Calculated properties

HSE06 on r2SCAN geometries run on amorphous InGaZnO4 of low density (5.24 g/cm³), Zn atom (bonded to 4 O; 2.58 Å from the defect) at interstitial H (charge -1; as a hydroxyl; nearest metals In at 2.4 Å, In at 2.5 Å, Zn at 2.6 Å, Zn at 2.8 Å and Ga at 3.1 Å) (remark: such values missed their lab check; a learned potential made the glass; metals trap two of the electrons, and in HSE06 such forms are almost never as stable as charge +1; includes a lasting rearrangement of the glass; the sign means little, as η is near 1) finished: quadrupole coupling C_Q of ⁶⁷Zn = -29.2 MHz